Q: What does LDA give for PbTaNO₂ (P4/mmm)?
A: The theoretical smallest direct gap is 0.496 eV.

Task: estimate the rVV10 result for C3H5N9 (P-1) (at 4.5 GPa).
Answer: mean electron mass 1.75 m_e

Q: What does r²SCAN give for TiAlV₂Pd₁₂ (I4/mmm)?
A: The density of states within about 0.4 eV of the Fermi level is 0.565 states/eV per atom and the largest spin moment on one atom is 1.489 μB.

Task: estimate the GGA-PBEsol result for Zr3Co2Cu (P4/mmm).
Answer: volume 15.9 Å³/atom

Q: What does LDA (VWN) give for half-Heusler TiNiPb (F4̄3m)?
A: The hole mass (harmonic mean over directions) is 0.829 m_e.

Q: What does HSE give for V₆O (P3̄1m)?
A: The density of states within about 0.2 eV of the Fermi level is 0.931 states/eV per atom.

Task: estimate the HSE result for PbFCl-type BaFI.
Answer: theoretical smallest direct gap 4.910 eV

Q: What does r²SCAN give for Cu₃Fe₂Co (Pm) (external pressure of 4 GPa)?
A: The density of states within about 0.2 eV of the Fermi level is 0.525 states/eV per atom, the spin polarisation near the Fermi level is -43.85 % and the largest spin moment on one atom is 2.740 μB.

Task: estimate the r²SCAN result for Cs₃K₂AgSb₂ (R3̄m) (remark: doubtful).
Answer: hole mass (harmonic mean over directions) 1.218 m_e

Q: What does r2SCAN+D3(BJ) give for CdI2-type SiS₂?
A: The mean electron mass is 0.38 m_e.

Task: estimate the PET-OMat-S (machine-learned potential) result for In₂AlSb₂As (P3m1).
Answer: energy of formation -0.16 eV/atom

Task: estimate the PBEsol+DMFT result for NbCo₂Ge (Fm3̄m).
Answer: largest lasting moment of a d shell in the paramagnet 0.534 μB, largest instantaneous moment of a d shell 1.680 μB and mass enhancement of the quasiparticles 1.817

Task: estimate the PET-OMAD-S (machine-learned potential) result for SnC6Si (Amm2) (remark: without LO-TO splitting).
Answer: top optical phonon 1542 cm-1

Q: What does HSE give for Li₃LuAs₂ (P3̄m1)?
A: The theoretical smallest direct gap is 1.974 eV, the hole mass (harmonic mean over directions) is 0.260 m_e, the shear modulus (Hill average) is 51.08 GPa, the Young's modulus (Hill average) is 119.3 GPa, the elastic constant C11 is 136.6 GPa and the elastic constant C12 is 26.72 GPa.

Task: estimate the WC result for Mg₂TaSe₃ (P3̄m1) (remark: doubtful: it includes the strain energy of another functional's geometry).
Answer: energy of formation -0.78 eV/atom

Task: estimate the evGW0@r2SCAN result for In₃Al₂P₃Sb₂ (Imm2) ([100] axis strained uniaxially by -0.5%).
Answer: theoretical band gap 1.25 eV